formula; case; method; remark; Zr-91 spin-dipolar hyperfine constant A_dip (A∥ = A_iso + 2A_dip) [MHz]
m-ZrO2; O–Ta complex (O_{i}–Ta_{Zr}), charge 0, spin 1/2, about C1 symmetry, nucleus: Zr with 8 O at 2.08 to 2.36 Å, 2.11 Å from the atom with the most spin; DD-PBE0 on HSE06 geometries; "this charge is never the stable one; the isotropic part lacks core polarization"; 0.36